{"compound": "orthorhombic Nb3O7F", "space_group": "Pnma, No. 62", "method": "r2SCAN+SOC", "valence-band spin-splitting energy [meV]": 0.00, "α (VB spin splitting) [eV Å]": 0.00, "magnitude of the conduction-band spin splitting [meV]": 0.00, "SOC-induced spin-splitting parameter α (conduction band) [eV Å]": 0.00}
{"compound": "orthorhombic Y3ScO4Br4", "space_group": "Amm2, No. 38", "method": "r2SCAN+SOC", "valence-band spin-splitting energy [meV]": 0.00, "magnitude of the conduction-band spin splitting [meV]": 11}
{"compound": "elpasolite Rb2NaYF6", "space_group": "Fm-3m", "method": "r2SCAN+SOC", "valence-band spin-splitting energy [meV]": 0.00, "α (VB spin splitting) [eV Å]": 0.00, "magnitude of the conduction-band spin splitting [meV]": 0.00, "SOC-induced spin-splitting parameter α (conduction band) [eV Å]": 0.00}
{"compound": "Y2Te3", "space_group": "C2/c", "method": "r2SCAN+SOC", "valence-band spin-splitting energy [meV]": 0.00, "α (VB spin splitting) [eV Å]": 0.00, "magnitude of the conduction-band spin splitting [meV]": 0.00, "SOC-induced spin-splitting parameter α (conduction band) [eV Å]": 0.00}